DFT results

Task: estimate the r2SCAN meta-GGA result for Hf2PdZn3 (P6/mmm).
Answer: width of the hyperbolic region 0.00 eV and mean imaginary dielectric constant ε₂ due to interband transitions at wavelengths of 800 to 2500 nm 34

Q: What does r2SCAN meta-GGA give for UHf3N4 (R-3m)?
A: The μ0M is 0.24 T and the P(EF) is 19 %.

Q: What does r2SCAN meta-GGA give for Fe2HfPd8 (C2/m)?
A: The mean Bader charge on hafnium atoms is 1.86 e, the mean Bader charge on iron atoms is 0.77 e and the mean Bader charge on palladium atoms is -0.43 e.

Q: What does r2SCAN meta-GGA give for Li2O3Re (R-3c)?
A: The enthalpy of formation is -1.85 eV per atom.

Q: What does r2SCAN meta-GGA give for Ge3HfLa (P63/mmc)?
A: The ε1 at 633 nm is 8.9 and the ε2 at 633 nm is 23.

Task: estimate the r2SCAN meta-GGA result for BaSr2Pt (Cc).
Answer: Ba 5p orbital occupancy per atom 6.0, centre of gravity of the occupied Ba 5p states with respect to the Fermi energy -14.28 eV, Pt 5d orbital occupancy per atom 9.6 and centre of gravity of the occupied Pt 5d states with respect to the Fermi energy -2.95 eV

Q: What does r²SCAN+rVV10 give for C6H5HgN5S2 (C2/c)?
A: The enthalpy of formation is 0.06 eV per atom.

Q: What does r2SCAN meta-GGA give for CoPt5 (Amm2)?
A: The Co-site μ_spin magnitude (incl. SOC) is 2.29 μB.

Q: What does r²SCAN+rVV10 give for Cu(C2SO4F3)2·4H2O (P-1)?
A: The effective density of states in the valence band at 300 K is 7.7e+20 cm^-3, the spacing between the uppermost valence band and the next one of like spin is 0.76 eV and the energy distance to the opposite-spin VBM is 0.24 eV.

Q: What does r2SCAN meta-GGA give for GaRu5Sc4 (P4/mmm)?
A: The mean Bader charge on scandium atoms is 1.48 e, the mean Bader charge on ruthenium atoms is -1.26 e and the mean Bader charge on gallium atoms is 0.36 e.

Q: What does r2SCAN meta-GGA give for Mg2RuAl3 (P63/mmc)?
A: The closest Ru–Al contact distance is 2.57 Å and the closest Mg–Al contact distance is 2.96 Å.

Q: What does HSE06 hybrid DFT give for Ca5N6Si2 (C2/c)?
A: The computed band gap Eg is 3.34 eV.

Task: estimate the r²SCAN+rVV10 result for C3H9Cl2CuNO2 (P21/c).
Answer: enthalpy of formation -0.54 eV per atom

Q: What does r2SCAN meta-GGA give for α-ScO(OH) (Pnma)?
A: The me* along b is 1.8 m_e, the me*[100] is 2.9 m_e and the electron effective mass along c is 3.5 m_e.

Q: What does r²SCAN+rVV10 shifted to the HSE06 gap give for C8H21NO3Se (P-1)?
A: The real part of the refractive index at 589 nm with the electric field 34° off the b axis is 1.60, the refractive index at 589 nm in a direction 46° from the a axis is 1.64 and the refractive index at 589 nm at 37° to the c axis is 1.67.

Task: estimate the r2SCAN meta-GGA result for AgAl4Ca2Ga3 (P-4m2).
Answer: closest Ga–Al contact distance 2.50 Å, closest Ag–Al contact distance 2.60 Å and closest Ca–Al contact distance 3.25 Å

Task: estimate the r²SCAN+rVV10 result for NiRhSe4 (P2/m).
Answer: DOS at EF 0.31 per eV per atom

Task: estimate the r²SCAN+rVV10 result for C14H10O5 (P-1).
Answer: Bader volume averaged over C sites 8.9 Å^3, Bader volume averaged over H sites 5.2 Å^3 and Bader volume averaged over O sites 15.7 Å^3

Task: estimate the r²SCAN+U+rVV10 result for NiPtF2 (R-3m).
Answer: magnetic moment per atom 0.63 Bohr magnetons per atom

Q: What does r2SCAN meta-GGA give for La2MnRh3Sb4 (P-4m2)?
A: The closest Rh–Sb contact distance is 2.61 Å, the closest Mn–Sb contact distance is 2.71 Å and the closest La–Sb contact distance is 3.46 Å.

Task: estimate the r²SCAN+U result for CoCsO8Se2 (P-1).
Answer: electron density-of-states effective mass 4.2 m_e, conduction band effective density of states Nc at 300 K 2.2e+20 cm^-3, energy of the next same-spin conduction band above the lowest conduction band 0.26 eV, separation between the spin-up and spin-down conduction band minima 2.85 eV, hole effective mass mp* 6.8 m_e and density of states effective mass of holes 6.9 m_e

Task: estimate the r2SCAN meta-GGA result for AlCo2Rh2Ti2Zn (P-4m2) (remark: metallic, and in good metals electrons carry most of the heat).
Answer: B/G 2.31, vl 6.03 km s⁻¹, shear sound velocity 3.16 km s⁻¹, Debye-averaged speed of sound 3.53 km s⁻¹, Debye temperature 445 K and minimum lattice thermal conductivity 1.2 W m⁻¹ K⁻¹

Task: estimate the r2SCAN meta-GGA result for CoGe2PdSr (I-4m2).
Answer: Co 3d orbital occupancy per atom 7.8, centre of gravity of the occupied Co 3d states with respect to the Fermi energy -2.10 eV, Pd 4d orbital occupancy per atom 9.3, centre of gravity of the occupied Pd 4d states with respect to the Fermi energy -3.76 eV, Ge 4s orbital occupancy per atom 1.6 and centre of gravity of the occupied Ge 4s states with respect to the Fermi energy -8.79 eV

Q: What does r²SCAN+rVV10 give for OSn (Cmce)?
A: The mean Bader charge on tin atoms is 1.33 e and the mean Bader charge on oxygen atoms is -1.33 e.